Computed values

Sb3 Sc10 Sn3 (space group P31m), indium on the antimony site (In_Sb), 1 in 9 by DFT-r2SCAN -> ΔE_sub 1.2 eV
Ba3 O9 Sn2 Ti1 (space group P-3m1), gallium on the tin site (Ga_Sn), 1 in 4 by SCAN+rVV10 (remark: doubtful: it includes the strain energy of another functional's geometry) -> ΔE_sub 1.6 eV
B4 Ba1 Pt4 (space group I4/m), carbon on the boron site (C_B), 1 in 12 by PET-OMat-S (machine-learned potential) -> ΔE_sub 2.3 eV
Hg2 Se4 Te1 Zn3 (space group Cm), cadmium on the mercury site (Cd_Hg) (site 2 of 2), 1 in 6 by DFT-r2SCAN -> ΔE_sub -1.0 eV
A15 Mo3Ge, tungsten on the molybdenum site (W_Mo), 1 in 24 by BLYP (remark: doubtful: it includes the strain energy of another functional's geometry) -> ΔE_sub 0.4 eV
Ag2 Cd1 S2 Se2 Si1 (space group C2), arsenic on the selenium site (As_Se), 1 in 8 by r²SCAN+D3(BJ) -> ΔE_sub 1.6 eV
In2GaAlTe4 (space group I-42m), Pb substituting for In, 1 in 8 by r²SCAN+rVV10 (remark: doubtful: the cell's symmetry or starting geometry may have kept it from a lower structure) -> ΔE_sub 0.2 eV
beta-zinc molybdate, hydrogen on the oxygen site (H_O) (2-fold site), 1 in 16 by BEEF-vdW (remark: doubtful: it includes the strain energy of another functional's geometry) -> ΔE_sub 3.2 eV
Au1 Cu7 Sn8 (space group P2/m), arsenic on the tin site (As_Sn) (site 3 of 3), 1 in 16 by DFT-r2SCAN -> ΔE_sub 0.3 eV
N2 Sc4 Te3 (space group Pnma), yttrium on the scandium site (Y_Sc) (9-fold site), 1 in 16 by r²SCAN+SOC (remark: doubtful: it includes the strain energy of another functional's geometry) -> ΔE_sub -0.1 eV
Pb4 S3 Te1 (space group Pm), antimony on the lead site (Sb_Pb) (site 1 of 4), 1 in 16 by rVV10 -> ΔE_sub 1.1 eV
Ge1 Si10 Sn3 (space group Cm), phosphorus on the silicon site (P_Si) (site 9 of 10), 1 in 50 by DFT-PBEsol -> ΔE_sub 0.4 eV
Cd2 Mg3 Te6 Zn1 (space group P-4m2), arsenic on the tellurium site (As_Te) (site 2 of 3), 1 in 24 by DFT-PBEsol (remark: doubtful) -> ΔE_sub 1.7 eV
Al1 N1 Ti2 (space group P63/mmc), arsenic on the aluminum site (As_Al), 1 in 8 by SevenNet-l3i5 (machine-learned potential) -> ΔE_sub -0.4 eV
Cu2Te2O5Cl2 (space group P-4), F substituting for Cl, 1 in 8 by r²SCAN+D4 (remark: not the ground state; doubtful: it includes the strain energy of another functional's geometry) -> ΔE_sub -1.3 eV
Nb2TiSe6, P substituting for Se (next to 1 Nb and 2 Ti) in a sheet, 1 in 18 by r²SCAN-L (remark: doubtful: it includes the strain energy of another functional's geometry) -> ΔE_sub 1.1 eV
Pt1 V7 (space group Im-3m), aluminum on the platinum site (Al_Pt), 1 in 4 by PET-OMat-S (machine-learned potential) -> ΔE_sub 1.1 eV
Hf1 K2 Se4 Sn1 (space group P2/m), antimony on the tin site (Sb_Sn), 1 in 4 by vdW-DF-cx (remark: doubtful: it includes the strain energy of another functional's geometry) -> ΔE_sub 1.0 eV
Hf1 S2 Se2 Sn1 (space group C2/m), phosphorus on the sulfur site (P_S) (next to 3 Sn), 1 in 8 by DFT (LDA) (remark: doubtful: it includes the strain energy of another functional's geometry) -> ΔE_sub 2.1 eV
Cd2 Hg1 Te3 (space group Cc), lead on the mercury site (Pb_Hg), 1 in 6 by DFT-r2SCAN -> ΔE_sub 0.1 eV
Hf1 Mg1 O6 Y2 (space group P21/c), nitrogen on the oxygen site (N_O) (site 3 of 3), 1 in 24 by DFT-r2SCAN -> ΔE_sub 5.6 eV
As8 Pd3 Rh1 (space group R-3), indium on the palladium site (In_Pd), 1 in 6 by DFT-r2SCAN -> ΔE_sub 1.4 eV
Al1 As4 In3 (space group R-3m), lead on the indium site (Pb_In) (site 2 of 2), 1 in 12 by BEEF-vdW (remark: doubtful: it includes the strain energy of another functional's geometry) -> ΔE_sub 0.3 eV
Hf1 Mo3 Si8 Ti4 (space group Pmm2), arsenic on the silicon site (As_Si) (site 2 of 4), 1 in 16 by r²SCAN+D3(BJ) (remark: doubtful: it includes the strain energy of another functional's geometry) -> ΔE_sub 0.0 eV